First-principles data

## ordered AlTe0.5Se0.5, Pb on the Al site (next to 1 Al and 3 Te) in a sheet, site fraction 1/18
PBE results
remark: doubtful: the moment doesn't fit the electron count, so bands are partly filled on this k-mesh
calculated widest gap near the Fermi level: 1.119 eV
calculated gap between filled and empty levels: 0.000 eV

## Sn2AsPCl2 (space group Pm), sheet, 2 layers
rVV10 results
remark: doubtful
electron affinity: 4.50 eV

## CaPbSn2 (space group P2/m), neutral Sn vacancy (site 1 of 4), 24-atom cell, from the pure elements
PBEsol results
remark: doubtful: it includes the strain energy of another functional's geometry
defect formation energy: 1.02 eV

## monoclinic GeSi2N4(010) slab (space group P21/m), thickness t = 7.4 Å
optB88-vdW results
remark: doubtful: it includes the strain energy of another functional's geometry
surface energy: 2.69 J/m2

## γ-CuBr (space group F-43m), (110) surface, 6.1 Å film
LDA results
ionization energy: 5.32 eV

## rhombohedral Al5N2P2As(11-20) slab (space group R3m), thickness t = 3.6 Å
PBEsol results
ionization energy: 5.48 eV

## hexagonal GaN(10-10) slab, thickness t = 5.5 Å
PBEsol results
surface energy: 1.62 J/m2

## monoclinic ordered Zr0.5Ti0.5H2 (space group C2/m), W on the Zr site, site fraction 1/4
MS2 results
density of states within about 0.4 eV of the Fermi level: 0.431 states/eV per atom